Simulation summary

1. unsupported (110) nanosheet comprising 8 cationic layers of orthorhombic Pca21-HfO2, polarization axis c, +3% applied biaxial strain, adsorbate-free: HSE06 on r2SCAN+rVV10 geometries (remark: not checked against measurements; the k-mesh can miss a band edge) electron affinity (from the bulk band edge, mean of both faces) 0.87 eV